Computed values

According to PBE, Mn₄Al₄C (I4/mmm) has a density of 5.14 g/cm³, an energy above competing phases of 58 meV/atom, a cohesive energy of 4.29 eV/atom and a states at Fermi level of 0.57 per eV per atom.
According to r²SCAN+rVV10, tetragonal Rh₂MnSb has a density of 10.50 g/cm³, an energy above competing phases of 23 meV/atom, a cohesive energy of 4.99 eV/atom and a states at Fermi level of 0.32 per eV per atom.
At the PBE level, ordered Cs₁.₅Rb₁.₅AuTe (R3) shows a density of 3.61 g/cm³, an energy above competing phases of 64 meV/atom and a cohesive energy of 2.21 eV/atom.
According to PBE, sodium peroxide (P6̄2m) has a density of 2.52 g/cm³, an energy above competing phases of -57 meV/atom and a cohesive energy of 3.16 eV/atom. In experiments on it, the density is 2.6 g/cm³ (hexagonal).